Ru-site Ti in the Σ5 (210)/[001] symmetric tilt GB of RuAl with the CsCl structure, 0.84 solute atoms per nm² | PBEsol + Landauer transport (remark: the same calculation in r2SCAN missed its lab check on pure metals' clean boundaries; may not be converged) | impurity-induced excess boundary resistance (resistance × area) 0.32 fΩ m² | specific resistance 2.02 fΩ m² | average probability of electron reflection 73.0 % | specific Landauer conductance (per unit area) 0.3614 ×10¹⁵ S/m²
bare TaC(100), etch step NF3(g) → F (on 1 Ta) + NF2 (on 1 Ta) (NF3 breaking its N-F bond), 1.29 nm² cell | RPBE//r²SCAN+rVV10 (remark: not checked against measurements) | reactant adsorption energy before reaction (negative means binding) 0.18 eV | energy of the product relative to the separated reactants -3.48 eV
NbSi2 [P6222], free-standing 0.87 nm diameter [0001] nanowire, 27 atoms per repeat, as Nb9Si18 | r2SCAN (remark: partly reconstructed from the ideal cut; magnetic here, unlike the bulk, perhaps spuriously) | mean bond-length relaxation (d_relaxed − d_ideal)/d_ideal from the ideal cut -0.8 % | greatest width of the nanowire between atomic centres 7.9 Å
Gd,F-codoped polar orthorhombic Hf0.5Zr0.5O2 (Pca2₁) with Gd on 12.5% of cation sites and F on 6.25% of anion sites, stress-free, one quasi-random Hf14Zr14Gd4O60F4 cell, uniform polarization reversal through the tetragonal structure | r2SCAN (remark: the same calculation in r2SCAN+rVV10 missed its lab check; the tetragonal structure is distorted; real films switch at far lower fields) | Ec (intrinsic, max. path slope, forward) 14.7 MV/cm | intrinsic coercive field from the maximum slope of the switching path, backward 11.8 MV/cm
interstitial O near the interface of HfSiO4 on Si(001), 0.5 Å into the Si from interface 2, the lower (001) face of Si against HfSiO4, bonded to 3 Si at charge +2, bonded to 2 Si at charge -2 | r2SCAN (remark: one site in one model; not converged with the cell's size; its depth differs with its charge; the same calculation in HSE06 missed its lab check) | effective U for charge state +1 -2.55 eV
MoS2, knocked-on sulfur atom, 2H polytype, bonded to 3 Mo, 150-atom cell at 0 K, at r2SCAN+rVV10's lattice, kicked about 3° off [10-10], 65° from pointing at a bonded neighbour, on a line that passes 1.4 Å from the Mo atom 3.7 Å ahead, one trajectory after a recoil of 15.7 eV | PBEsol on r²SCAN geometries (remark: not checked against measurements) | total formation energy of the relaxed residual defects 5.55 eV
non-crystalline Na2Si2O5, reaction Na-O + H2 → Na-H + H-O of one molecule with one Na-O bond, at one 2.23 Å bond picked as typical, with the attacked Na bonded to 5 O, and the leaving O to 1 Si and 3 Na at angles of 97°, 97° and 134° to the bond | PBE0-D3(BJ) on r²SCAN+rVV10 geometries (remark: a learned potential made the glass) | theoretical Γ-point band gap of the cell before the molecule is introduced 6.20 eV | theoretical Γ–Γ gap of the periodic cell at the reactant-complex geometry 6.29 eV
indium gallium oxide (amorphous, 3 In per 1 Ga), O atom (bonded to 4 In; 2.83 Å from the defect) at an O vacancy holding one H (charge +1; as H on metal; the missing O was bonded to 4 In; nearest metals In at 1.9 Å, In at 2.3 Å, In at 2.6 Å, In at 2.8 Å and In at 3.3 Å) | HSE06 on r²SCAN geometries (remark: such values missed their lab check; a learned potential made the glass; the sign means little, as η is near 1) | C_Q (e²qQ/h) of ¹⁷O 3.52 MHz
GaN, Fe–Sc complex (Fe_Ga–Sc_Ga), charge 0, spin 5/2, about C1 symmetry, nucleus: Sc with 4 N at 2.05 to 2.07 Å, part of the defect, 3.21 Å from the atom with the most spin | PBEsol on HSE06 geometries (remark: transition-metal guests' couplings missed their lab check) | scandium-45 isotropic hyperfine constant 5.45 MHz | (A∥ − a_iso)/2 for the ⁴⁵Sc nucleus -0.69 MHz
4H-SiC [P63mc, hexagonal], vanadium dopant on a Si site next to a H interstitial, 4H polytype, charge +2, on the Si site with 4 C at 1.88 to 1.89 Å | r2SCAN | Bader partial charge q on one silicon atom lying 5.1 Å from the defect center 2.70 e
rearranged OH-bearing amorphous Al2O3 surface at an adsorbed HCl coverage of 0.9 nm⁻², 1.11 nm² cell | r²SCAN+rVV10 (remark: a rebuilt layer, which a real surface needn't reach; from a provisional projection; one patch of a glass that a learned potential made) | mean Cl-Al ICOHP for added chlorine bonded to 1 Al -7.38 eV | mean Cl-Al bond order (ICOBI) for added Cl bonded to 1 Al 0.86
Ge(100)-(2×1):H,SH with one of each on every dimer and all SH along the same edge of the row, Cl atom (in Cl3Hf; bonded to Hf; Cl-Hf 2.38 Å; one of 2 alike) of the adsorbed product of the step S-H* + HfCl4 → S-HfCl3* + HCl, coverage 0.78 per nm² | r²SCAN on r²SCAN+rVV10 geometries (remark: the product may have lower forms) | ground-state QTAIM charge of Cl -0.64 e | final-state partial charge on Cl from Bader analysis, including the charge of the core hole 0.04 e | Bader electrons gained by the adsorbate upon core-hole creation (overestimates the charge transfer) 0.23
In-Ga-Zn oxide (amorphous, 2:1:2 metal atomic ratio), O atom (bonded to 2 Ga and 1 Zn; 2.12 Å from the defect) at an O vacancy holding two H (charge +2; as one H on metal and a hydroxyl; the missing O was bonded to 2 In and 1 Zn; nearest metals In at 1.8 Å, Zn at 2.5 Å, Zn at 2.7 Å, In at 2.8 Å and Zn at 3.2 Å) | LAK on r²SCAN geometries (remark: such values missed their lab check; a learned potential made the glass; the structure isn't a minimum in HSE06; includes a lasting rearrangement of the glass) | C_Q (e²qQ/h) of ¹⁷O 4.32 MHz
otherwise H-covered diamond(110), reaction SiH2(g) → SiH2* (addition to dangling bonds; the Si atom bridges the two sites) at two bonded surface atoms (bare C and bare C), 1.07 nm² cell | r²SCAN+rVV10 (remark: a structure isn't fully relaxed; one of the step's bonds has already formed) | zero-point correction to E_ads before reaction 0.16 eV
gas-phase formation of Nb(CH3CH2O)F4 and HF from NbF5 and CH3CH2OH by protonolysis | PBE0-D3(BJ)//ωB97X-D3(BJ) (remark: the same calculation in ωB97M-V missed its lab check on activation energies; the saddle lies below the separated products) | ΔH‡(298 K) relative to separated reactants on the singlet surface -7.6 kJ mol⁻¹
monoclinic HfO2 [P21/c, monoclinic], Sc dopant on a Hf site (Sc_Hf), charge +1, spin 1, about C1 symmetry, nucleus: O with 3 Hf at 2.04 to 2.14 Å, 2.71 Å from the atom with the most spin | PBEsol on HSE06 geometries (remark: a lower, rearranged state exists) | ¹⁷O A_iso -2.28 MHz | axial component of the ¹⁷O hyperfine tensor, (A∥ − A_iso)/2 -4.55 MHz | oxygen-17 quadrupole coupling constant (QCC) 0.72 MHz | net spin within the atom's Voronoi cell 0.059 electrons
ZnO, Ir dopant on a Zn site (Ir_Zn), charge +1, spin 1, about Cs symmetry, nucleus: O with 3 Zn at 1.96 to 2.04 Å and 1 Ir at 2.01 Å, 2.01 Å from the atom with the most spin, mean of 2 alike | DD-PBE0 on HSE06 geometries | ¹⁷O A_iso -18.4 MHz | axial component of the ¹⁷O hyperfine tensor, (A∥ − A_iso)/2 5.87 MHz | net spin within the atom's Voronoi cell 0.147 electrons
indium zinc oxide (amorphous, 2 In per 1 Zn), O atom (bonded to 3 In and 1 Zn; 3.76 Å from the defect) at an O vacancy holding one H (charge +1; as H on metal; the missing O was bonded to 2 In and 2 Zn; nearest metals Zn at 2.2 Å, Zn at 2.3 Å, In at 2.3 Å, In at 2.6 Å and In at 3.0 Å) | LAK on r²SCAN geometries (remark: such values missed their lab check; a learned potential made the glass) | C_Q (e²qQ/h) of ¹⁷O -3.34 MHz
In-Ga-Zn oxide (amorphous, 2:1:3 metal atomic ratio), Zn atom (bonded to 4 O at 1.88 to 2.09 Å), defect-free, quenched sample 7 | HSE06 on r²SCAN geometries (remark: such values missed their lab check; a learned potential made the glass; the sign means little, as η is near 1) | electric quadrupole interaction constant C_Q(⁶⁷Zn) -24.5 MHz
Si(001) with an overlayer of HfO2, O atom (bonded to 3 Hf at 2.00 to 2.17 Å; 2.4 Å from the defect's centre; 7.1 Å into the amorphous HfO2 from the other interface) at an O vacancy (charge 0; 6.6 Å into the amorphous HfO2 from the interface) in a stack | PBEsol ΔSCF on HSE06 geometries (remark: atoms' shifts narrowly missed their lab check; one small model of the interface) | O 1s BE shift vs. the same atom without the defect 0.44 eV | ΔEB^initial(O 1s) vs. the same atom without the defect 0.44 eV | O 1s chemical shift due to final-state effects, relative to the same atom in the defect-free system 0.00 eV
amorphous Ga-Zn oxide (Ga:Zn = 5:1), Ga atom (bonded to 5 O; to 4 O without the defect; 3.58 Å from the defect) at an O vacancy (charge +2; the missing O was bonded to 2 Ga and 1 Zn; nearest metals Ga at 2.0 Å, Ga at 2.1 Å, Zn at 2.5 Å, Ga at 3.6 Å and Zn at 3.7 Å) | r2SCAN (remark: such values missed their lab check; a learned potential made the glass) | ⁷¹Ga quadrupole coupling constant (C_Q) 8.6 MHz | asymmetry parameter η of the electric field gradient tensor 0.79
indium zinc oxide (amorphous, 1 In per 2 Zn), Zn atom (neighbours O at 1.98, 1.99, 2.17 and 2.20 Å; H at 1.67 Å; nearest metal Zn at 2.92 Å; 1.67 Å from the defect) at interstitial H (charge -1; as H on metal; nearest metals Zn at 1.7 Å, Zn at 2.0 Å, In at 2.0 Å, In at 2.8 Å and Zn at 3.3 Å) | r2SCAN (remark: not checked against measurements; a learned potential made the glass; it may ionize in a larger cell; usually not the lowest form at this charge; without the cell's charged background, about 0.2 eV higher per unit of positive charge; with the core hole its sign may differ) | initial-state Zn 1s core-level binding energy shift relative to the Zn average in the defect-free film 0.08 eV | Zn 1s binding energy shift without final-state effects, relative to the same atom in the absence of the defect -0.07 eV
otherwise bare InN(10-10), reaction GaCl2* + H* → GaCl* + HCl(g) (elimination from an adsorbed fragment; the group's Cl leaves with the other site's H) at two bonded surface atoms (In-H and N-GaCl2), 1.61 nm² cell | r²SCAN+rVV10 (remark: not checked against measurements; the products lie above the transition state; the saddle covers only part of the step; the surface rearranged as it relaxed) | E_act 0.27 eV | Ea,overall incl. desorption (largest energy increase from any state to a later one) 2.13 eV
WSe2, knocked-on selenium atom, 2H polytype, bonded to 3 W, 150-atom cell at 0 K, at r2SCAN+rVV10's lattice, kicked along [-0.18 -0.82 1 0.12], 50° from pointing at a bonded neighbour, on a line that passes 0.8 Å from the W atom 4.1 Å ahead, one trajectory after a recoil of 51.4 eV | PBEsol on r²SCAN geometries (remark: not checked against measurements) | trajectory maximum of E_pot − E_pot(perfect crystal) 35.99 eV